Compound & Space group & Case & Theory & Remark & Result \\
\hline
Sn4Mg4Te3Se5 & Cmm2 & - & LDA & doubtful: it includes the strain energy of another functional's geometry & formation energy per atom -0.63 eV/atom \\
LaO2 & Fm-3m & - & MACE-MPA-0 (machine-learned potential) & doubtful: the cell is unstable against strain in DFT & C11 95.56 GPa; C12 115.0 GPa; C44 33.01 GPa \\
ScNiNO & Pmmm & - & HSE06 & doubtful & calculated band-gap energy 2.06 eV \\
WRu8 & I4/mmm & +4.5% shear strain between [001] and [110] & HSE06 & - & average DOS within approximately ±0.2 eV of the Fermi level 0.835 states/eV per atom; E(ε) − E(0) 20.98 meV per atom; stress in shear 11.04 GPa \\